r2SCAN shifted to the HSE06 gap predicts that PbCd(CO3)2 (R-3) has a refractive index at long wavelengths of 1.83, an electronic permittivity of 3.35, a refractive index at 589 nm of 1.86, a birefringence at long wavelengths of 0.184, a birefringence at 589 nm of 0.198 and a Abbe number of 36.
r2SCAN+U+rVV10 shifted to the HSE06 gap gives ordered Cs$_{1.5}$K$_{0.5}$CoCl$_4$ (P$\bar{3}$m1) a refractive index at long wavelengths of 1.62, an electronic permittivity of 2.63, a refractive index at 589 nm of 1.64, a birefringence at long wavelengths of 0.034, a birefringence at 589 nm of 0.038 and a Abbe number of 44.
r2SCAN+U+rVV10 shifted to the HSE06 gap predicts that FeCuKCl$_5$ (C2/c) has a refractive index at long wavelengths of 2.21, an electronic permittivity of 4.90, a refractive index at 589 nm of 1.64, a birefringence at long wavelengths of 0.748, a birefringence at 589 nm of 0.437 and an onset of direct absorption at 1 per μm of 0.94 eV.
r2SCAN shifted to the HSE06 gap with spin–orbit coupling gives bismuth trifluoride (P$\bar{3}$c1) a refractive index at long wavelengths of 1.93, an electronic permittivity of 3.72, a refractive index at 589 nm of 1.97, a birefringence at long wavelengths of 0.015, a birefringence at 589 nm of 0.018 and a Abbe number of 32. In experiments on BiF3 (cubic, Fm-3m), the refractive index is 1.74 (at 589 nm).
r2SCAN+rVV10 shifted to the HSE06 gap gives Fr$_2$S$_2$ (Immm) a refractive index at long wavelengths of 1.85, an electronic permittivity of 3.40, a refractive index at 589 nm of 1.91, a birefringence at long wavelengths of 0.172, a birefringence at 589 nm of 0.192 and an onset of direct absorption at 1 per μm of 2.89 eV.
r2SCAN+rVV10 shifted to the HSE06 gap gives NpAg$_2$I$_6$ (R3) a refractive index at long wavelengths of 2.41, an electronic permittivity of 5.81, a refractive index at 589 nm of 2.31, a birefringence at long wavelengths of 0.026, a birefringence at 589 nm of 0.189 and an onset of direct absorption at 1 per μm of 1.64 eV.
r2SCAN shifted to the HSE06 gap gives ordered Na$_{1.5}$Li$_{0.5}$ThS$_3$ (C2/m) a refractive index at long wavelengths of 2.20, an electronic permittivity of 4.84, a refractive index at 589 nm of 2.30, a birefringence at long wavelengths of 0.103, a birefringence at 589 nm of 0.124 and a Abbe number of 16.
r2SCAN shifted to the HSE06 gap gives CuGd$_2$KS$_4$ (Cmcm) a refractive index at long wavelengths of 2.39, an electronic permittivity of 5.71, a refractive index at 589 nm of 2.57, a birefringence at long wavelengths of 0.141, a birefringence at 589 nm of 0.181 and an onset of direct absorption at 1 per μm of 2.28 eV.